Calculated properties

K on Ti's site in amorphous TiN (mean over sites) was studied in PBEsol on r2SCAN geometries (remark: not checked against measurements; a learned potential made the glass; some hops end in hardly any well; sites were chosen for an easy hop of the host's atom), where its Em (hop into adjacent Ti vacancy) equals 0.63 eV. Within r2SCAN+rVV10, WSe₂ (tungsten diselenide) (P6₃/mmc) (2H polytype, in shear on (10-10) along [-12-10], other stresses relaxed) (remark: on a k-mesh that may miss the band edges) is found to have a calculated Eg at 0% strain in shear of 1.13 eV, a calculated Eg at 1.4% strain in shear of 1.12 eV, a calculated Eg at 3.5% strain in shear of 1.12 eV, a calculated Eg at 7% strain in shear of 1.11 eV, a calculated Eg at 10.5% strain in shear of 1.12 eV and a calculated Eg at 14% strain in shear of 1.06 eV. the solution-phase Si-Si bond oxidation of SiH(SiH₃)₂-SiH₃ (Si cluster model, oxidizer: H₂O₂, solvent: water) (no further explicit waters, etchant at 1 mol/L, one-step oxidation) was studied in ωB97M-V/SMD//B3LYP-D4 (remark: this method missed its lab check), where its Eel(reactant complex) − Eel(separated reactants) equals -13.9 kJ mol⁻¹, its electronic energy of the transition state relative to the separated reactants (2 Si-O bonds form, Si-Si breaks and O-O breaks) equals 112.0 kJ/mol and its electronic energy of the post-reaction complex with respect to the separated reactants equals -503.7 kJ mol⁻¹. The band of the O-H stretch of OH bonded to Hf (the 2nd highest in wavenumber of 3 such; one mode per cell) at the reacting site before the step Hf-O-H* + GaMe3 → Hf-O-GaMe2* + CH4 (earlier: HfCl4 binds at O-H and loses Cl as HCl, then H2O replaces the grafted group's Cl with OH, releasing HCl (three times)) on α-cristobalite SiO2(101) with 4.9 single silanols per nm² (1.6 nm² cell) was studied in r2SCAN+rVV10 (remark: such values missed their lab check in r2SCAN+rVV10), where its harm. freq. equals 3852 cm⁻¹, its ν_anh (Morse estimate) equals 3667 cm⁻¹ and its harmonic frequency with H replaced by D equals 2806 cm⁻¹. tetragonal (P42/nmc) ZrO2 with Ca on 6.25% of the cation sites and compensating vacancies on 3.12% of the O sites (clamped to the polar phase's (001) plane at +2% biaxial strain, in its own lowest orientation, one quasi-random Zr30Ca2O62 cell) was studied in PBEsol (remark: not checked against measurements; the tetragonal cell is distorted, and is tetragonal only on average), where its shortest cell edge in the pseudocubic setting equals 5.064 Å, its intermediate pseudocubic lattice parameter equals 5.180 Å and its longest pseudocubic lattice constant equals 5.310 Å. Within HSE06 on r2SCAN geometries, an O atom (bonded to 2 In, 1 Ga and 1 Zn; 2.83 Å from the defect) at interstitial H (charge -1; as H on metal; nearest metals Ga at 1.5 Å, Ga at 2.5 Å, Ga at 2.7 Å, In at 2.9 Å and In at 3.2 Å) in amorphous indium gallium zinc oxide with an atomic ratio of In:Ga:Zn = 2:3:1 (remark: such values missed their lab check; a learned potential made the glass; usually not the lowest form at this charge) is found to have a nuclear quadrupole coupling constant C_Q of ¹⁷O of 2.32 MHz. Within transition-state theory on ωB97M-V//r2SCAN+rVV10 with a CCSD(T) cluster correction, the reaction H(g) + F* → HF(g) (abstraction by a radical) at a surface Si atom at a step's edge on otherwise H-covered 4H-SiC(000-1) with bilayer steps (a neighbouring Si bears H, 2.62 nm² cell) (remark: r2SCAN+rVV10 missed its lab check on barriers) is found to have a log₁₀ of the rate of crossing the barrier from the gas, per free site, in s⁻¹, at p = 1 Torr and T = 1100 °C of -1.5, a log₁₀ of the rate of crossing the barrier from the gas, per free site, in s⁻¹, at p = 1 Torr and T = 1350 °C of -0.3 and a log₁₀ of the rate of crossing the barrier from the gas, per free site, in s⁻¹, at p = 1 Torr and T = 1600 °C of 0.6. Within HSE06, a Sc–La defect pair (Sc_{Hf}–La_{Zr}) in HfZrO₄ (HZO) (Pc) (an ordered alloy, in its lowest form at each charge) (remark: the pair may not be bound; its two charges lie on unlike sites or axes; not checked against measurements) is found to have a thermodynamic transition level ε(0/-2) relative to the valence band maximum at a hydrostatic volumetric strain of -1.5% of 1.307 eV, a thermodynamic transition level ε(0/-2) relative to the valence band maximum at a hydrostatic volumetric strain of +1.5% of 1.275 eV, a (0/-2) charge transition level above the VBM at -2% biaxial strain in the (001) plane of 1.341 eV, a (0/-2) charge transition level above the VBM at +2% biaxial strain in the (001) plane of 1.239 eV, a CTL (0/-2) referenced to the valence band edge at -1% strain, uniaxial loading along [100] of 1.264 eV and a CTL (0/-2) referenced to the valence band edge at +1% strain, uniaxial loading along [100] of 1.312 eV. Within optB88-vdW//rev-vdW-DF2, the reaction Al(N(CH3)2)3* → Al(N(CH3)2)2* + N(CH3)2* on Al/Ni-terminated NiAl(110) precovered with 1.2 iPr-amd per nm² (1.64 nm² cell, iPr-amd: N,N'-diisopropylacetamidinate) (remark: the same calculation in rev-vdW-DF2 missed its lab check on clean surfaces' barriers; any barrier to entering the layer is left out) is found to have an Ea,app (from the gas-phase reactant) of -1.06 eV. Within r2SCAN, an O atom (neighbours Zn at 1.93 Å (which has 4 O), Zn at 2.00 Å (3 O), In at 2.15 Å (5 O), Zn at 2.45 Å (6 O); 2.92 Å from the defect) at interstitial H (charge -1; as H on metal; nearest metals Zn at 1.6 Å, Zn at 1.8 Å, Zn at 2.5 Å, In at 2.9 Å and Zn at 3.3 Å) in amorphous In-Zn oxide (In:Zn = 1:2) (remark: not checked against measurements; a learned potential made the glass; usually not the lowest form at this charge; without the cell's charged background, about 0.2 eV higher per unit of positive charge; with the core hole its sign may differ) is found to have an initial-state oxygen 1s core-electron binding energy minus its mean value in the film without defects of -0.18 eV and an O 1s binding energy shift in the initial-state approximation, relative to the same atom without the defect of 0.32 eV. Within PBEsol at r2SCAN's lattice, interstitial F next to interstitial F in wurtzite GaN (P63mc) (charge -2, Cs symmetry, local vibrational mode: the highest of 3 found about its light atoms, shared by the defect's F and F, in a phonon gap) (remark: its lab check passed, but had no case like this) is found to have a harmonic vibrational frequency (72-site supercell, single k-point) of 449 cm⁻¹. An In atom (bonded to 5 O at 2.06 to 2.20 Å) in amorphous indium gallium zinc oxide with an atomic ratio of In:Ga:Zn = 1:4:1 (defect-free, quenched sample 3) was studied in r2SCAN (remark: such values missed their lab check, which had only other elements; a learned potential made the glass), where its indium-115 quadrupolar coupling C_Q equals 294 MHz and its quadrupole asymmetry parameter η equals 0.58. Within ωB97M-V//r2SCAN+rVV10, the ligand transfer F* + AlCl(CH3)2 → Cl* + AlF(CH3)2, which hands Cl to a top Zr atom (originally bonded to 5 F and 3 O; already with 1 Cl in place of as many F) on fluorinated monoclinic ZrO2(-111), with 18.0 F per nm² (1.33 nm² cell) (remark: not checked against measurements; the starting surface has a lower form; the surface is metastable, as it has a lower form) is found to have an energy of the most strongly bound state found relative to the separated reactants of -1.90 eV. The reaction Hf(acac)2* + 2 F* → Hf vacancy + HfF2(acac)2(g) at a top Hf atom (originally bonded to 6 F) on HfF₄(1̄11) slab (1.78 nm² cell) was studied in HSE06-D3(BJ)//r2SCAN+rVV10 (remark: not checked against measurements), where its E_des(etch product) equals 3.60 eV. Within HSE06, Cr substituting for Si in sinoite (disilicon dinitride oxide) (charge -2, spin 2, about C1 symmetry, nucleus: Si with 1 O at 1.64 Å and 3 N at 1.65 to 1.74 Å, 2.97 Å from the atom with the most spin) is found to have a Voronoi spin population of the atom of 0.014 electrons, a spin-up minus spin-down s occupation in the atom's PAW sphere of 0.002 electrons, an atomic p spin population ρp (PAW sphere) of 0.004 electrons and a d-projected spin magnetization within the atom's PAW sphere of 0.003 electrons. Within HSE06, an O vacancy with 2 neighboring O replaced by 2 N, near the a-HfO₂/a-InGaZn₄O₇ interface (0.2 Å into the amorphous HfO2 from interface 1) (remark: one site in one model; involves a charge at which two N have bonded as N2 or its anion; the defect moves or rebonds away from this site; its depth differs with its charge; this method missed its lab check) is found to have an isotropic 14N hyperfine splitting constant of the atom bearing the most spin density, in the +5 charge state of 14.1 MHz. Within ωB97M-V/SMD//B3LYP-D4, the aqueous cleavage of the B-O bond of B(OH)2-OSi(OH)3 (a cluster model of borosilicate glass) by OH⁻ (2 further explicit waters, etchant at 1 mol/L, associative path) (remark: this method missed its lab check; in ωB97M-V/SMD it lies below a neighboring minimum, so is no barrier from that side) is found to have a Gibbs free energy change from the isolated reactants to the second transition state (involving 2 H transfers) at 25 °C of 3.9 kJ mol⁻¹. Within r2SCAN, In_P defect close to the pseudomorphic In₀.₅Ga₀.₅As-on-InP(001) interface (5.2 Å into the InP from interface 1, at a site bonded to 4 In, Fermi level at the VBM of In0.5Ga0.5As, against tetragonal In and black P) (remark: one site in one model; not checked against measurements) is found to have an E_f (q = +1) of 2.85 eV, an E_f (q = 0) of 2.81 eV, an E_f (q = -1) of 3.08 eV and an E_f (q = -2) of 3.77 eV. Within HSE06, Ag substituting for Zn in Zn₂SnO₄ (zinc orthostannate) (P4₁22) (on the 4a site with 6 O neighbours at a mean 2.13 Å) (remark: this charge state isn't settled) is found to have an Ag–O nearest-neighbour bond length for charge +2 of 2.01 Å, a distance of the Ag atom from the lattice site, charge +2 of 0.10 Å, an Ag–O nearest-neighbour bond length for charge +1 of 2.14 Å, a distance of the Ag atom from the lattice site, charge +1 of 0.08 Å, an Ag–O nearest-neighbour bond length for charge 0 of 2.14 Å and a distance of the Ag atom from the lattice site, charge 0 of 0.04 Å. An O atom (bonded to 2 Al at 1.82 to 1.83 Å and 1 Ga at 1.95 Å; 2.5 Å from the defect's centre; 1.0 Å into the amorphous Al2O3 from the interface at the Ga face (0001) of Al0.25Ga0.75N) at an O vacancy (charge +1; spin moment 1 μB; 3.0 Å into the amorphous Al2O3 from the interface at the Ga face (0001) of Al0.25Ga0.75N) in a stack of Al2O3 on Al0.25Ga0.75N(0001) was studied in r2SCAN ΔSCF on HSE06 geometries (remark: atoms' shifts narrowly missed their lab check; one small model of the interface; the glass has partly ordered; the mean of any spin-split line), where its O 1s chemical shift relative to the same atom in the absence of the defect equals 0.48 eV. Within r2SCAN, a Zn atom (bonded to 4 O; 3.47 Å from the defect) at an O vacancy holding one H (charge -1; as H on metal; the missing O was bonded to 3 Ga; nearest metals Ga at 1.2 Å, Ga at 1.8 Å, Ga at 2.8 Å, Ga at 2.9 Å and Zn at 3.5 Å) in a-Ga-Zn-O (cation ratio Ga:Zn = 2:1) (remark: not checked against measurements; a learned potential made the glass; metals trap two of the electrons; without the cell's charged background, about 0.2 eV higher per unit of positive charge; with the core hole its sign may differ) is found to have an initial-state zinc 1s core-electron binding energy minus its mean value in the film without defects of -0.04 eV and a Zn 1s binding energy shift in the initial-state approximation, relative to the same atom without the defect of 0.20 eV. The (221) surface of TiN (Fm-3m) (unreconstructed, vicinal to Ti-ended (111), second lowest-energy edge termination in PBEsol at midway chemical potentials, whose least coordinated atom is Ti with 2 neighbours, with 0.33 fewer N atoms per period than the crystal and its terraces would have) was studied in PBEsol (remark: not checked against measurements), where its γ_surf (chemical potentials midway between the pure elements' limits) equals 4.23 J m-2. Within HSE06, a V_O–H pair near the Al₂O₃/GaN(0001) heterointerface (4.8 Å into the amorphous Al2O3 from interface 1, the Ga face, (0001), of GaN against Al2O3) (remark: one site in one model; the passivant doesn't stay bonded at the defect; includes a wider rearrangement of the stack; this method missed its lab check) is found to have a +3/+1 trap level above the GaN valence band edge of 2.17 eV. Within r2SCAN on HSE06 geometries, a F–Zr defect pair (Fᵢ–Zr_{In}) in bixbyite indium(III) oxide (Ia3̄) (charge +1, spin 1/2, on the In site with 6 O at a mean 2.19 Å, about C1 symmetry, nucleus: In with 6 O at 2.11 to 2.22 Å, 4.67 Å from the atom with the most spin) (remark: a lower, rearranged state exists) is found to have an indium-115 quadrupole coupling constant eQV_zz/h of -100 MHz and a Voronoi spin population of the atom of 0.001 electrons. Within r2SCAN+rVV10, the reaction Y(TMEDA)* + 3 F* → Y vacancy + YF3(TMEDA)(g) (TMEDA = tetramethylethylenediamine) at a top Y atom (originally bonded to 3 O and 3 F) on fluorinated bixbyite Y₂O₃(111) with 3.1 F/nm² (1.94 nm² cell) (remark: not checked against measurements) is found to have an E_des(etch product) of 7.54 eV. An O atom (bonded to C, and to Ga of the surface) of intact adsorbed acetylacetone (enol) on pristine β-Ga₂O₃(010) (coverage 0.73 per nm²) was studied in r2SCAN on r2SCAN+rVV10 geometries (remark: the surface is metastable, as it has a lower form; at best metastable, as a reacted form is lower; a bond of the surface opens), where its initial-state Bader charge of O (no core hole) equals -1.24 e, its Bader charge on core-ionised O, counting the hole's positive charge equals -0.73 e and its adsorbate Bader electron gain in the core-hole state (overstates charge transfer) equals 0.31. polar orthorhombic (Pca21) HfO2 with Be on 3.12% of the cation sites and compensating vacancies on 1.56% of the O sites ((111) film at -2% biaxial strain, one quasi-random Hf31BeO63 cell, single domain, axis 1 the long one and 3 along the polarization as counted from fluorite) was studied in PBEsol (remark: not checked against measurements), where its stiffness matrix element C44 equals 90 GPa, its stiffness matrix element C55 equals 97 GPa and its stiffness matrix element C66 equals 131 GPa. Within HSE06, Cl on Si's site in diamond cubic Si (Fd-3m) (charge 0, spin 1/2, about C1 symmetry, nucleus: Si with 3 Si at 2.30 to 2.31 Å, 4.35 Å from the atom with the most spin) (remark: may be spin-contaminated; rough, as it's sensitive to the k-mesh; the isotropic part lacks core polarization) is found to have a Si-29 contact hyperfine constant of -176 MHz and an axial component b of the ²⁹Si hyperfine tensor (A∥ = a + 2b) of -52.8 MHz. Within r2SCAN + harmonic transition-state theory, migration of the Cl interstitial in Ti₅Si₃ (pentatitanium trisilicide) (P6₃/mcm) (in the fastest direction, along [001]) (remark: not checked against measurements; one saddle of the network is mostly a move of host atoms, with an assumed prefactor) is found to have a base-10 logarithm of the diffusivity D (m²/s) at 100 °C of -46.6, a base-10 logarithm of the diffusivity D (m²/s) at 400 °C of -28.7, a base-10 logarithm of the diffusivity D (m²/s) at 800 °C of -20.4, an Arrhenius activation energy Ea of diffusion at 400 °C of 2.97 eV and a log₁₀[D₀/(m² s⁻¹)] at 400 °C of -6.5. (Al, Nb) co-doped SrZrO₃ perovskite (1 Al and 1 Nb on Zr sites per 8 f.u.) (lowest arrangement found, stress-free, space group P-1) was studied in r2SCAN+rVV10 (remark: not checked against measurements), where its ⟨Al–X⟩ bond length equals 1.962 Å, its minimum first-shell bond length R_min of Al equals 1.931 Å, its ECoN(Al) equals 5.8, its largest deviation of Al from its ideal lattice site equals 0.00 Å and its largest deviation of O from its ideal lattice site equals 0.54 Å. Within r2SCAN+rVV10//rev-vdW-DF2, solid Fe(C6H6O)(CO)3 (C6H6O has SMILES C=c1ccoc1=C) (molecular crystal, space group P2/c, 4 formula units per primitive cell) (remark: the same calculation in rev-vdW-DF2 missed its lab check on differences between like compounds; melting and decomposition are ignored) is found to have a vapour pressure at -25 °C expressed as log₁₀(p/Pa) of -1.5, a vapour pressure at 25 °C expressed as log₁₀(p/Pa) of 1.4, a vapour pressure at 75 °C expressed as log₁₀(p/Pa) of 3.4 and a temperature giving 1 Torr saturation vapor pressure over the solid of 314 K. Within r2SCAN, Sb substituting for B in cubic boron arsenide (net spin 1 μB at charge +1 and 0 μB at charge 0) is found to have a mass-weighted atomic displacement between the relaxed +1 and 0 charge states of 3.86 amu^½ Å and a largest atomic displacement between the +1 and 0 charge states of 0.33 Å.